First-principles data

[DFT (PBEsol)] hexagonal PaN (protactinium nitride) in No. 194: transverse sound velocity vt of the polycrystalline aggregate = 2.157 km/s, Debye temperature (elastic) = 294.0 K